crystal; space group; system; theory; remark; result
HfSi; Pnma; 0.2 at.% excess Si; PBEsol + transition-state theory with r2SCAN vibrations; "the same calculation in r2SCAN missed its lab check on diffusion in compounds; a lower path may exist"; "activation energy for net-transport (not tracer) diffusion of Si along the a axis at 300 °C 4.12 eV; base-10 logarithm of the net-transport diffusion coefficient of silicon along [100], as distinct from its tracer value, in cm²/s at 100 °C -57.1; base-10 logarithm of the net-transport diffusion coefficient of silicon along [100], as distinct from its tracer value, in cm²/s at 300 °C -37.7; base-10 logarithm of the net-transport diffusion coefficient of silicon along [100], as distinct from its tracer value, in cm²/s at 400 °C -32.3"
rhodium silicide; Pnma; Rh-rich by 0.2 at.%; PBEsol + transition-state theory with r2SCAN vibrations; "the same calculation in r2SCAN missed its lab check on diffusion in compounds; a lower path may exist"; "activation energy for net-transport (not tracer) diffusion of Si along the a axis at 300 °C 1.80 eV; base-10 logarithm of the net-transport diffusion coefficient of silicon along [100], as distinct from its tracer value, in cm²/s at 100 °C -29.8; base-10 logarithm of the net-transport diffusion coefficient of silicon along [100], as distinct from its tracer value, in cm²/s at 300 °C -21.3; base-10 logarithm of the net-transport diffusion coefficient of silicon along [100], as distinct from its tracer value, in cm²/s at 400 °C -18.9"
zirconium monosilicide; Cmcm; no deviation from stoichiometry; r2SCAN + transition-state theory with r2SCAN vibrations; "this method missed its lab check on diffusion in compounds; a lower path may exist"; "activation energy for net-transport (not tracer) diffusion of Si along the a axis at 300 °C 5.95 eV; base-10 logarithm of the net-transport diffusion coefficient of silicon along [100], as distinct from its tracer value, in cm²/s at 100 °C -80.2; base-10 logarithm of the net-transport diffusion coefficient of silicon along [100], as distinct from its tracer value, in cm²/s at 300 °C -52.2; base-10 logarithm of the net-transport diffusion coefficient of silicon along [100], as distinct from its tracer value, in cm²/s at 400 °C -44.4; pre-exponential factor of the net-transport (not tracer) diffusion coefficient of Si along a 1 cm²/s; activation volume ΔV* of the net-transport diffusion coefficient of Si along a (not the tracer coefficient) 1.51 atomic volumes"
YSi; Cmcm; 0.2 at.% excess Y; RPBE + transition-state theory with r2SCAN vibrations; "the same calculation in r2SCAN missed its lab check on diffusion in compounds; a lower path may exist"; "E_a of the net-transport (non-tracer) diffusivity of Si along b at 300 °C 3.79 eV; lg D of Si parallel to b at 100 °C, mass-transport diffusivity rather than tracer diffusivity, D in cm² s⁻¹ -52.7; lg D of Si parallel to b at 300 °C, mass-transport diffusivity rather than tracer diffusivity, D in cm² s⁻¹ -34.7; lg D of Si parallel to b at 400 °C, mass-transport diffusivity rather than tracer diffusivity, D in cm² s⁻¹ -29.8"
titanium monosilicide; Pnma; Si-rich by 0.2 at.%; PBEsol + transition-state theory with r2SCAN vibrations; "the same calculation in r2SCAN missed its lab check on diffusion in compounds; leaves out a mechanism that could be faster; a lower path may exist"; "E_a of the net-transport (non-tracer) diffusivity of Si along b at 300 °C 2.97 eV; lg D of Si parallel to b at 100 °C, mass-transport diffusivity rather than tracer diffusivity, D in cm² s⁻¹ -45.8; lg D of Si parallel to b at 300 °C, mass-transport diffusivity rather than tracer diffusivity, D in cm² s⁻¹ -31.8; lg D of Si parallel to b at 400 °C, mass-transport diffusivity rather than tracer diffusivity, D in cm² s⁻¹ -28.0"
dinickel silicide; Pnma; Ni-rich by 0.2 at.%; RPBE + transition-state theory with r2SCAN vibrations; "the same calculation in r2SCAN missed its lab check on diffusion in compounds; a lower path may exist"; "E_a of Si net-transport diffusivity (not tracer) at 300 °C, ∥ c 2.23 eV; log₁₀ of the c-axis Si diffusivity for net mass transport (not the tracer diffusivity) in cm²/s at 100 °C -33.0; log₁₀ of the c-axis Si diffusivity for net mass transport (not the tracer diffusivity) in cm²/s at 300 °C -22.5; log₁₀ of the c-axis Si diffusivity for net mass transport (not the tracer diffusivity) in cm²/s at 400 °C -19.6"
nickel monosilicide; Pnma; no deviation from stoichiometry; RPBE + transition-state theory with r2SCAN vibrations; "the same calculation in r2SCAN missed its lab check on diffusion in compounds; a lower path may exist"; "E_a of the net-transport (non-tracer) diffusivity of Si along b at 300 °C 2.16 eV; lg D of Si parallel to b at 100 °C, mass-transport diffusivity rather than tracer diffusivity, D in cm² s⁻¹ -31.5; lg D of Si parallel to b at 300 °C, mass-transport diffusivity rather than tracer diffusivity, D in cm² s⁻¹ -21.3; lg D of Si parallel to b at 400 °C, mass-transport diffusivity rather than tracer diffusivity, D in cm² s⁻¹ -18.5"
ditantalum silicide; I4/mcm; no deviation from stoichiometry; r2SCAN + transition-state theory with r2SCAN vibrations; "this method missed its lab check on diffusion in compounds; a lower path may exist"; "E_a of Si net-transport diffusivity (not tracer) at 300 °C, ∥ c 4.14 eV; log₁₀ of the c-axis Si diffusivity for net mass transport (not the tracer diffusivity) in cm²/s at 100 °C -56.2; log₁₀ of the c-axis Si diffusivity for net mass transport (not the tracer diffusivity) in cm²/s at 300 °C -36.7; log₁₀ of the c-axis Si diffusivity for net mass transport (not the tracer diffusivity) in cm²/s at 400 °C -31.3; D_0 of Si for net transport (not tracer), ∥ c 0.4 cm²/s; activation volume ΔV* of the net-transport diffusion coefficient of Si along c (not the tracer coefficient) 0.46 atomic volumes"
titanium disilicide; Fddd; off-stoichiometric, +0.2 at.% Si, cell setting with c > b > a; r2SCAN + transition-state theory with r2SCAN vibrations; "this method missed its lab check on diffusion in compounds; leaves out a mechanism that could be faster; a lower path may exist"; "E_a of the net-transport (non-tracer) diffusivity of Si along b at 300 °C 1.66 eV; lg D of Si parallel to b at 100 °C, mass-transport diffusivity rather than tracer diffusivity, D in cm² s⁻¹ -25.2; lg D of Si parallel to b at 300 °C, mass-transport diffusivity rather than tracer diffusivity, D in cm² s⁻¹ -17.3; lg D of Si parallel to b at 400 °C, mass-transport diffusivity rather than tracer diffusivity, D in cm² s⁻¹ -15.2; pre-exponential factor of the net-transport (non-tracer) diffusion coefficient of Si along the b axis 0.002 cm²/s; activation volume for net-transport (non-tracer) diffusion of Si along the b axis 0.30 atomic volumes"
Pd2Si; P-62m; 0.2 at.% excess Pd; PBEsol + transition-state theory with r2SCAN vibrations; "the same calculation in r2SCAN missed its lab check on diffusion in compounds; a lower path may exist; may not be converged with the cell's size; the crystal distorts easily, so it may depend on the cell"; E_a(Si, ⊥ c, 300 °C) for net transport, non-tracer 2.42 eV
Zr2Si; I4/mcm; 0.2 at.% excess Zr; RPBE + transition-state theory with r2SCAN vibrations; "the same calculation in r2SCAN missed its lab check on diffusion in compounds; a lower path may exist"; "E_a(Si, ⊥ c, 300 °C) for net transport, non-tracer 4.84 eV; common logarithm of the basal-plane net-transport diffusivity (not the tracer value) of silicon in cm²/s at 100 °C -68.1; common logarithm of the basal-plane net-transport diffusivity (not the tracer value) of silicon in cm²/s at 300 °C -45.1; common logarithm of the basal-plane net-transport diffusivity (not the tracer value) of silicon in cm²/s at 400 °C -38.8"
hafnium disilicide; Cmcm; Si-rich by 0.2 at.%; PBEsol + transition-state theory with r2SCAN vibrations; "the same calculation in r2SCAN missed its lab check on diffusion in compounds; a lower path may exist"; "E_a of the net-transport (non-tracer) diffusivity of Si along b at 300 °C 3.00 eV; lg D of Si parallel to b at 100 °C, mass-transport diffusivity rather than tracer diffusivity, D in cm² s⁻¹ -40.8; lg D of Si parallel to b at 300 °C, mass-transport diffusivity rather than tracer diffusivity, D in cm² s⁻¹ -26.7; lg D of Si parallel to b at 400 °C, mass-transport diffusivity rather than tracer diffusivity, D in cm² s⁻¹ -22.8"
pentatungsten trisilicide; I4/mcm; Si-rich by 0.2 at.%; PBEsol + transition-state theory with r2SCAN vibrations; "the same calculation in r2SCAN missed its lab check on diffusion in compounds; leaves out a mechanism that could be faster; a lower path may exist"; "E_a(Si, ⊥ c, 300 °C) for net transport, non-tracer 4.30 eV; common logarithm of the basal-plane net-transport diffusivity (not the tracer value) of silicon in cm²/s at 100 °C -62.8; common logarithm of the basal-plane net-transport diffusivity (not the tracer value) of silicon in cm²/s at 300 °C -42.6; common logarithm of the basal-plane net-transport diffusivity (not the tracer value) of silicon in cm²/s at 400 °C -36.9"
calcium monosilicide; Cmcm; no deviation from stoichiometry; RPBE + transition-state theory with r2SCAN vibrations; "the same calculation in r2SCAN missed its lab check on diffusion in compounds; a lower path may exist"; "E_a of Si net-transport diffusivity (not tracer) at 300 °C, ∥ c 1.83 eV; log₁₀ of the c-axis Si diffusivity for net mass transport (not the tracer diffusivity) in cm²/s at 100 °C -26.6; log₁₀ of the c-axis Si diffusivity for net mass transport (not the tracer diffusivity) in cm²/s at 300 °C -18.0; log₁₀ of the c-axis Si diffusivity for net mass transport (not the tracer diffusivity) in cm²/s at 400 °C -15.6"
iridium monosilicide; Pnma; Si-rich by 0.2 at.%; RPBE + transition-state theory with r2SCAN vibrations; "the same calculation in r2SCAN missed its lab check on diffusion in compounds; the perfect crystal would probably distort at 0 K; the crystal distorts easily, so it may depend on the cell; may not be converged with the cell's size; a lower path may exist"; "E_a of the net-transport (non-tracer) diffusivity of Si along b at 300 °C 1.85 eV; lg D of Si parallel to b at 100 °C, mass-transport diffusivity rather than tracer diffusivity, D in cm² s⁻¹ -29.8; lg D of Si parallel to b at 300 °C, mass-transport diffusivity rather than tracer diffusivity, D in cm² s⁻¹ -21.0; lg D of Si parallel to b at 400 °C, mass-transport diffusivity rather than tracer diffusivity, D in cm² s⁻¹ -18.6"
zirconium disilicide; Cmcm; no deviation from stoichiometry; r2SCAN + transition-state theory with r2SCAN vibrations; "this method missed its lab check on diffusion in compounds; a lower path may exist"; "E_a of the net-transport (non-tracer) diffusivity of Si along b at 300 °C 2.71 eV; lg D of Si parallel to b at 100 °C, mass-transport diffusivity rather than tracer diffusivity, D in cm² s⁻¹ -37.1; lg D of Si parallel to b at 300 °C, mass-transport diffusivity rather than tracer diffusivity, D in cm² s⁻¹ -24.3; lg D of Si parallel to b at 400 °C, mass-transport diffusivity rather than tracer diffusivity, D in cm² s⁻¹ -20.7; pre-exponential factor of the net-transport (non-tracer) diffusion coefficient of Si along the b axis 0.4 cm²/s; activation volume for net-transport (non-tracer) diffusion of Si along the b axis 0.96 atomic volumes"